Computed values

Within PBE, Ta3AlC2 (P63/mmc) (-2% biaxial strain in the (0001) plane) is found to have a strain normal to the (0001) plane of 1.285 %.

ordered Hf0.4Ti0.6C (R-3m) ((0001)-plane biaxial strain: +0.5%) was studied in PBE, where its strain normal to the (0001) plane equals -0.282 %.

Within PBEsol, ordered Si0.25Ge0.75 (P3m1) ((0001)-plane biaxial strain: +1%) is found to have a strain normal to the (0001) plane of -0.343 %.

Within r2SCAN, ordered Sn0.5Ge0.5 (P3m1) ((0001)-plane biaxial strain: -2%) is found to have a strain normal to the (0001) plane of 0.740 %.